Calculated properties

According to ωB97X-D3(BJ), gaseous BMe2(OCH2CF3)⁺ (doublet, cation of: dimethyl(2,2,2-trifluoroethoxy)borane) has a maximum Hirshfeld α − β electron population of any one Me ligand of 0.45 and a Hirshfeld spin population on the 2,2,2-trifluoroethoxo ligand of 0.13.
At the ωB97X-D3(BJ) level, gaseous GaMe2(OH)⁺ (doublet, cation of: hydroxodimethylgallium) shows a maximum Hirshfeld α − β electron population of any one Me ligand of 0.71 and a Hirshfeld spin density on the hydroxide ligand of 0.02.
According to ωB97X-D3(BJ), gaseous AlMe2Cl⁺ (doublet, cation of: chlorodimethylaluminium (DMAC)) has a maximum Hirshfeld α − β electron population of any one Me ligand of 0.69 and a Hirshfeld spin population ρ<sub>spin</sub>(Cl) of 0.03.
At the ωB97X-D3(BJ) level, gaseous LaMe2(OH)⁺ (doublet, cation of: hydroxodimethyllanthanum) shows a maximum Hirshfeld α − β electron population of any one Me ligand of 0.86 and a Hirshfeld spin density on the hydroxide ligand of 0.00.
At the ωB97X-D3(BJ) level, gaseous GaMe3(SMe2)⁺ (doublet, cation of: (dimethyl sulfide)trimethylgallium) shows a maximum Hirshfeld α − β electron population of any one Me ligand of 0.77 and a Hirshfeld spin population on the dimethyl sulfide ligand of 0.01.
According to ωB97X-D3(BJ), gaseous GaMe2(OSiH3)⁺ (doublet, cation of: dimethyl(siloxo)gallium) has a maximum Hirshfeld α − β electron population of any one Me ligand of 0.68 and a Hirshfeld spin population on the siloxo ligand of 0.08.
At the ωB97X-D3(BJ) level, gaseous SnMe3(OSiH3)⁻ (doublet, anion of: trimethyl(siloxo)tin) (remark: the ion is at best metastable) shows a maximum Hirshfeld α − β electron population of any one Me ligand of 0.21 and a Hirshfeld spin population on the siloxo ligand of 0.21.
According to ωB97X-D3(BJ), gaseous SnMe3(dmae)⁻ (doublet, anion of: (2-dimethylaminoethoxo)trimethyltin) (remark: the ion is at best metastable) has a maximum Hirshfeld α − β electron population of any one Me ligand of 0.22 and a Hirshfeld spin population on the 2-dimethylaminoethoxo ligand of 0.18.